First-principles data

formula & symmetry & case & method & remark & specific surface energy [J m-2] \\
\hline
CrNi2(001) surface & I4/mmm & 5.3 Å slab & BLYP & doubtful: it includes the strain energy of another functional's geometry & 1.56 \\
NaLiSeO4(100) surface & I-4 & 10.5 Å slab & HSE06 & - & 0.31 \\
ScZr4In(010) surface & Cmmm & 14.1 Å slab & HISS & doubtful: it includes the strain energy of another functional's geometry & 2.28 \\
Nb3As2P & Imm2 & (010) surface, 15.2 Å film & PBEsol & - & 2.81 \\
SrMgAgSn2 & I-4m2 & (100) surface, 9.2 Å film & HSE06 & doubtful: it includes the strain energy of another functional's geometry & 0.80 \\
Ag9Cu(101) surface & P4/mmm & 11.3 Å slab & PBEsol & - & 1.23 \\
Ti5CrN6 & C2/m & (010) surface, 4.4 Å film & PET-OMat-S (machine-learned potential) & not the ground state & 2.68 \\
Ta3Ge2(100) surface & P4/mbm & 3.4 Å slab & r2SCAN+SOC & - & 2.44 \\
Rh3CoGa4(110) surface & P4/mmm & 4.2 Å slab & HSE06 & doubtful: it includes the strain energy of another functional's geometry & 1.50 \\
PbCdSn2Te4(010) surface & C2/m & 11.1 Å slab & HSE06 & doubtful: it includes the strain energy of another functional's geometry & 0.24 \\
ScRu4Sn6 & I-42m & (001) surface, 4.9 Å film & PBEsol & - & 1.58 \\
TlCrOsO6(11-20) surface & P312 & 10.2 Å slab & HSE06 & doubtful: it includes the strain energy of another functional's geometry & -0.18 \\